At the r²SCAN+U level, K2NiPtF6 in P4/m shows a maximum magnetic moment on an individual atom of 1.70 Bohr magnetons and a magnetization of 0.00 T.